DFT results

1. Ta5Nb [P-3m1]: MACE-MPA-0 (machine-learned potential) bulk modulus 193 GPa
2. ZrRuFePb [F-43m, no. 216]: optPBE-vdW bulk modulus 163 GPa
3. Ca2TeCl2 [P-3m1, no. 164]: r2SCAN+D3(BJ) bulk modulus 42 GPa
4. ZrGeSi4N8 [I-4]: PET-OMat-S (machine-learned potential) (remark: doubtful: the cell is unstable against strain in DFT) bulk modulus 205 GPa
5. Sc4P3Bi [Pm-3m, no. 221], with the lattice vectors of Y4P3Bi: SOGGA11 bulk modulus 38 GPa
6. Li2CdGe [Fm-3m, no. 225]: DFT (LDA) bulk modulus 56 GPa
7. Cd5OS4 [I-4m2, no. 119]: MACE-MPA-0 (machine-learned potential) bulk modulus 58 GPa
8. MgLa2Cu3Al4 [P-4m2, no. 115]: DFT-r2SCAN bulk modulus 78 GPa
9. WCo2Zn [P4/mmm, no. 123]: WC bulk modulus 239 GPa
10. Y3AlN [Pm-3m]: DFT-r2SCAN bulk modulus 94 GPa
11. TiCoGe [P63/mmc, no. 194]: DFT-HSE06 bulk modulus 189 GPa
12. Cu8Si [I4/mmm]: PET-OMAD-S (machine-learned potential) bulk modulus 147 GPa
13. B19 VPt [Pmma]: DFT-PBEsol bulk modulus 267 GPa
14. Cd3Mg3SSe5 [Cm, no. 8]: MACE-MPA-0 (machine-learned potential) bulk modulus 44 GPa
15. Ta2Au2C [R-3m, no. 166]: DFT-HSE06 bulk modulus 201 GPa
16. CoPtMn2 [I-4m2, no. 119]: PET-OMat-S (machine-learned potential) bulk modulus 154 GPa
17. PtZn [Pmmn, no. 59]: DFT-r2SCAN bulk modulus 174 GPa
18. rocksalt indium nitride [Fm-3m, no. 225]: HSEsol bulk modulus 206 GPa; vs measured: bulk modulus = 170 GPa (rocksalt)
19. HfN [F-43m]: DFT-r2SCAN bulk modulus 204 GPa; vs measured: HfN (rock salt, Fm-3m): bulk modulus = 306 GPa
20. KCaSbBr2Cl4 [C2, no. 5]: PET-OMat-S (machine-learned potential) bulk modulus 12 GPa
21. LaSc4Ga5 [P4/mmm, no. 123]: PET-OMAD-S (machine-learned potential) bulk modulus 75 GPa
22. Ga4AlPN6 [R3, no. 146]: DFT-PBEsol bulk modulus 172 GPa
23. Rb2TlAs [Amm2, no. 38], with the lattice vectors of Cs2TlAs: DFT-r2SCAN bulk modulus 9 GPa
24. Nb5In3 [Cmmm, no. 65]: DFT-r2SCAN bulk modulus 147 GPa
25. Nb5Co2 [I4/mmm, no. 139]: DFT-r2SCAN bulk modulus 189 GPa
26. MnNi2In3 [P4/mmm]: DFT-r2SCAN bulk modulus 104 GPa
27. Pd3IrGe4 [C2/m, no. 12]: MACE-MPA-0 (machine-learned potential) bulk modulus 136 GPa
28. Pb4MgSeTe4 [I4/mmm, no. 139]: GFN1-xTB (tight binding) bulk modulus 84 GPa
29. Ca2AgBiTe4 [P2/m, no. 10]: DFT-PBEsol bulk modulus 47 GPa
30. Na3ScCl6 [R-3, no. 148], with the lattice vectors of Na3LuCl6: PET-OMAD-S+D3(BJ) (machine-learned potential) bulk modulus 21 GPa
31. CsCl-type plutonium monosulfide: SevenNet-l3i5 (machine-learned potential) bulk modulus 46 GPa; vs measured: PuS (Fm-3m): bulk modulus = 119 GPa
32. ZrCu4Ga [F-43m, no. 216]: DFT-PBEsol bulk modulus 149 GPa